Calculated properties

Q: What does PBE0-D3(BJ) give for the gas-phase reaction Zr(NMe2)4(NH2Me) → Zr(NMe2)4 + MeNH2?
A: The Zr-N distance to the leaving ligand in the reactant is 2.534 Å, the total Wiberg-Mayer bond order to the leaving ligand is 0.23, the relaxed force constant of the bond that breaks is 52 N/m, the Bader charge on the leaving ligand in the reactant is 0.04 e and the electronic dissociation energy to unrelaxed fragments is 85 kJ/mol.

Task: estimate the PBE0-D3(BJ) result for the gas-phase reaction Zr(OMe)4(py) → Zr(OMe)4 + pyridine (py: pyridine).
Answer: Zr-N distance to the leaving ligand in the reactant 2.492 Å, total Wiberg-Mayer bond order to the leaving ligand 0.25, relaxed force constant of the bond that breaks 64 N/m, Bader charge on the leaving ligand in the reactant 0.05 e and electronic dissociation energy to unrelaxed fragments 97 kJ/mol